Calculated properties

Within HSE, Pb2Mg2S3Se in R-3m is found to have a calculated band-gap energy of 0.8 eV.

Within r²SCAN, BaZnAg2Ga in I4mm is found to have a heat of formation of -0.3 eV per atom.

InGa2AlAs4 in Pmm2 was studied in r2SCAN+D3(BJ)-ATM, where its calculated minimum direct band gap equals 1.023 eV.

Within v2-sregTM, MoAl in Pmma is found to have a D(E) averaged from about 0.2 eV below to about 0.2 eV above EF of 0.558 states/eV per atom and an average electron speed at the Fermi level of 5.219 10⁵ m/s.